Simulation summary

* ZnAl4As4Se (space group R3m): r2SCAN+rVV10 density 4.04 g/cm3, energy above the lowest-energy combination of other phases 3 meV atom⁻¹, cohesive energy 3.81 eV per atom
* ScSe3 (space group Cmcm), (010) surface: r2SCAN+rVV10 surface energy per unit area 0.2 J/m2
* Ca5TiSn4(BO3)10 (space group P-1): DFT-r2SCAN density 3.99 g/cm3, energy above the lowest-energy combination of other phases 3 meV atom⁻¹, cohesive energy 6.22 eV per atom
* Rb2B2Se7 (space group C2/c): DFT-HSE06 computed minimum direct band gap 2.89 eV, computed band gap including spin-orbit coupling 2.80 eV